First-principles data

When GaSb3O6 [Cmc21] is calculated with HSE, the min[E_CB2(k) − E_CB1(k)] for k near the CBM (HSE06, up to 5 eV) is 0.14 eV. When AgAlTe2 [I-42d] (carriers: electrons) is calculated with HSE, the min[E_CB2(k) − E_CB1(k)] for k near the CBM (HSE06, up to 5 eV) is 0.58 eV. We ran HSE on zircon-type ScAsO4 and found that its min[E_CB2(k) − E_CB1(k)] for k near the CBM (HSE06, up to 5 eV) is 1.06 eV. We ran HSE on Be2GeSiN4 [Pc] and found that its min[E_CB2(k) − E_CB1(k)] for k near the CBM (HSE06, up to 5 eV) is 0.35 eV. We ran HSE on GaAl2N3 [Cm] and found that its min[E_CB2(k) − E_CB1(k)] for k near the CBM (HSE06, up to 5 eV) is 1.66 eV. We ran HSE on 4H-SiC and found that its min[E_CB2(k) − E_CB1(k)] for k near the CBM (HSE06, up to 5 eV) is 0.10 eV.